At the LDA on r²SCAN+rVV10 geometries level, a free-standing Hf₀.₅Zr₀.₅O₂ slab (parent phase: polar orthorhombic Pca21, orientation: (111), cation layers: 6) (polar axis c, Hf and Zr in alternate planes, with 1 × (OH⁻ added on the positive face and H⁺ added on the negative face), doped with 2 Gd for Hf and 1 O vacancy per 45 Å² cell, dopants in the outermost cation layer at the polarization's positive face) (remark: the same calculation in r2SCAN+rVV10 missed its lab check; includes a lasting rearrangement of the host; the doped film is only metastable with the dopants in the middle) shows a segregation energy E_seg relative to the centre of the film (negative if favourable) of -1.091 eV per Gd.